* Cs2CaCd2S4 (C2/m): HSE12 theoretical lowest direct bandgap 3.322 eV